[DFT (PBE)] Pt2SSe3 (Pm) (remark: doubtful: it includes the strain energy of another functional's geometry): energy relative to the ordered P21/m structure = 2.701 meV atom⁻¹